Computed values

crystal & symmetry & case & method & cleavage energy [J/m²] \\
\hline
Pd3V2S8 (palladium vanadium sulfide) & P-3m1, No. 164 & 2D sheet, 1-layer & rVV10 & 0.4 \\
CaOCl & C2/m, No. 12 & 2D sheet, 2 layers thick & rVV10 & 0.3 \\
MgSn2O3 (magnesium tin oxide) & Pmmn, No. 59 & 2D sheet, 2 layers thick & r2SCAN+D3(BJ) & 0.4 \\
Zr3Se4Te2 & C2/m & sheet, 2 layers & r2SCAN+D3(BJ) & 0.4 \\